Calculated properties

Formula & Space group & Method & Result \\
\hline
Hg$_5$Pb & Pmmn & r²SCAN+rVV10, from the optical spectrum & Drude plasma frequency 6.38 eV \\
AuLaO$_2$ & R-3m & DFT-HSE06 & ΔH$_f$ -2.3 eV per atom \\